DFT results

Calculations on electron-impact ion-pair formation of Cu⁺ and Br⁻ from gas-phase CuBr with r²SCAN-D4//ωB97X-D3(BJ) (remark: not checked against measurements) yield a minimum energy thermochemically required for the reaction at 0 K of 8.28 eV.

Calculations on an O atom (of a hydroxyl; neighbours In at 2.19 Å (which has 5 O), In at 2.48 Å (6 O), In at 2.56 Å (6 O); H at 0.969 Å; 0.97 Å from the defect) at interstitial H (charge +1; as a hydroxyl; nearest metals Zn at 2.3 Å, Zn at 2.5 Å, In at 2.6 Å, Zn at 2.9 Å and In at 2.9 Å) in amorphous indium zinc oxide with an atomic In:Zn ratio of 1:1 (spectral broadening 1 eV, measured ZnO peak used as the energy calibration standard) with r²SCAN with half a core hole (remark: such values missed their lab check; a learned potential made the glass) yield an O K-edge absorption onset at a cross section of 0.25 Mb of 532.76 eV, a normalized first moment of the O K-edge XAS spectrum over 528–548 eV of 539.21 eV, a photon energy of the 1st of 3 absorption maxima at the oxygen K edge of 535.0 eV, an E_peak (O K-edge XAS, 2nd of 3 peaks) of 538.4 eV and an O K-edge XANES peak position (peak 3 of 3) of 543.4 eV.

With r²SCAN on r²SCAN+rVV10 geometries, we obtain for a surface Si atom (bonded to 3 O, and to O of the adsorbate; 1.3 Å below the adsorbate-free surface's top heavy atom) beside reacted AlMe2(OiPr) (inserted into a surface Si-O bond) on SiO2 (amorphous, dried, strained and exposed Si, free OH: 1.4/nm²) (adsorbed at an areal density of 0.69/nm²) (remark: one small patch, and a learned potential made the glass; the surface is metastable, as it has a lower form; other products may be lower) a net Bader charge of the silicon atom in the ground state of 3.21 e and an atoms-in-molecules (AIM) charge on Si with the core vacancy present and its charge counted of 3.43 e.

With harmonic transition-state theory on RPBE//rev-vdW-DF2, we obtain for CH3CHCHCH2* → CH2CHCHCH2* + H* on Ru(0001) a log10 of the forward rate constant in s⁻¹ at 200 °C of 9.0, a log10 of the forward rate constant in s⁻¹ at 300 °C of 9.6, a log10 of the forward rate constant in s⁻¹ at 400 °C of 10.0 and a log10(k_rev/s⁻¹) at 300 °C, per site at unit coverages of 7.2.

Calculations on the reaction O-H* + Ru(EtCp)2 → O-Ru(EtCp)* + EtCpH (Ru(EtCp)2 = bis(ethylcyclopentadienyl)ruthenium) on β-Si3N4(0001) with 6.0 OH and 6.0 NH per nm² (1.50 nm² cell, gas at 10 Pa) with transition-state theory on ωB97M-V//r²SCAN+rVV10 (remark: not checked against measurements; the slab has a lower form) yield an Arrhenius-form activation energy for release of the gaseous product from the surface at 250 °C of 1.15 eV and a decadic logarithm of the rate constant for release of the gaseous product from the surface in s⁻¹ at 250 °C of 8.5.

With detailed balance with unit sticking on r²SCAN+rVV10//rev-vdW-DF2, we obtain for adsorbed IrF4 on Ir(211) (remark: the same calculation in rev-vdW-DF2 missed its lab check on binding energies; some starts fell apart, so it may be short-lived) a desorption rate constant at 200 °C, log10(k/s⁻¹) of -19.9, a desorption rate constant at 300 °C, log10(k/s⁻¹) of -13.5 and a desorption rate constant at 400 °C, log10(k/s⁻¹) of -9.0.

Calculations on an In atom (with a share of the trapped electrons; neighbours O at 2.10, 2.11 and 2.16 Å; nearest metal Zn at 2.65 Å; 2.86 Å from the defect) at interstitial H (charge -1; as a hydroxyl; nearest metals In at 2.6 Å, In at 2.8 Å, Zn at 2.8 Å, In at 2.9 Å and Zn at 3.0 Å) in amorphous In-Ga-Zn oxide (In:Ga:Zn = 4:2:3) with HSE06 on r²SCAN geometries (remark: such values missed their lab check, which had only other elements; a learned potential made the glass; it may ionize in a larger cell; metals trap two of the electrons, and in HSE06 such forms are almost never as stable as charge +1) yield a quadrupole coupling constant C_Q of ¹¹⁵In of -271 MHz and an electric-field-gradient (EFG) asymmetry η of 0.56.

Calculations on the etch step (*Si)2(*SiBr)SiBr → (*Si)2SiBr2 + *Si (Br moving from its neighbour; once the site has reacted with 1 Br2) on clean Si(100)-p(2×2) with buckled dimers (surface unit cell of 1.18 nm²) with RPBE//r²SCAN+rVV10 (remark: r2SCAN+rVV10 missed its lab check on barriers; other bonds change too; the product isn't quite the equation's) yield a reverse barrier of 1.37 eV.

Calculations on the reaction C3H9OSi* + H* → C3H10OSi at a full inhibitor layer of (diethylamino)trimethylsilane (bound by SiMe3(NEt2) + H* → SiC3H9* + C4H11N; 2.7 per nm²) on amorphous Al2O3 with 7.2 OH/nm² (1.11 nm² surface unit cell) with r²SCAN+rVV10 (remark: one patch of a glass that a learned potential made; the slab has a lower form) yield a QTAIM charge of the reacting Al atom at the transition state of 2.59 e and a QTAIM charge of the reacting H atom at the transition state of 0.64 e.

With transition-state theory on r²SCAN+rVV10, we obtain for the ligand transfer F* + SiHCl(CH3)2 → Cl* + SiHF(CH3)2, which hands Cl to a top Zr atom (originally bonded to 6 F) on β-ZrF4(-111) (1.80 nm² cell) (remark: this method missed its lab check on barriers; the barrier may be largely the molecule's release from another site) a lg(r/s⁻¹) per free surface site at 150 °C, starting from the gas at a pressure of 1 Torr of -4.2, a lg(r/s⁻¹) per free surface site at 250 °C, starting from the gas at a pressure of 1 Torr of -3.3, a lg(r/s⁻¹) per free surface site at 350 °C, starting from the gas at a pressure of 1 Torr of -2.7, a log10 k (k in s⁻¹) at 150 °C, starting from the adsorbed state of 0.8, a log10 k (k in s⁻¹) at 250 °C, starting from the adsorbed state of 3.0 and a log10 k (k in s⁻¹) at 350 °C, starting from the adsorbed state of 4.4.

With scalar-relativistic MP2, we obtain for a two-atom system of uncharged Be and Ar in free space (state: lowest found, energy reference: free atoms) (remark: not checked against measurements) an interaction energy at a separation of 1.3 Å of 8.615 eV, an interaction energy at a separation of 1.4 Å of 5.970 eV, an interaction energy at a separation of 1.5 Å of 4.283 eV, an interaction energy at a separation of 1.6 Å of 3.193 eV, an interaction energy at a separation of 1.8 Å of 1.967 eV and an interaction energy at a separation of 2 Å of 1.311 eV.

With scalar-relativistic r²SCAN, we obtain for a two-atom system of uncharged Al and Re in free space (state: lowest found, energy reference: free atoms) (remark: not checked against measurements) an interaction energy at a separation of 0.25 Å of 9171.2 eV, an interaction energy at a separation of 0.3 Å of 5831.1 eV, an interaction energy at a separation of 0.35 Å of 3901.9 eV, an interaction energy at a separation of 0.4 Å of 2716.6 eV, an interaction energy at a separation of 0.45 Å of 1939.4 eV and an interaction energy at a separation of 0.5 Å of 1402.6 eV.